Calculated properties

According to EV93, RbScTe2 [P63/mmc, hexagonal] has a mean electronic relative permittivity of 7.253 and a long-wavelength refractive index (mean over directions) of 2.693.

At the r2SCAN+D3(BJ) level, KNa2VSe4 [I-42m] (remark: doubtful) shows a mean electronic relative permittivity of 4.978 and a long-wavelength refractive index (mean over directions) of 2.231.

According to GGA-PBEsol, SrSnO3 [R-3, rhombohedral] has a mean electronic relative permittivity of 3.891, a long-wavelength refractive index (mean over directions) of 1.973 and a birefringence (extraordinary less ordinary index) of -0.096.

At the r2SCAN+D3(BJ) level, Sr2YAgSe4 [P2/m, monoclinic] (pressurized to 2 GPa) shows a mean electronic relative permittivity of 6.158 and a long-wavelength refractive index (mean over directions) of 2.481.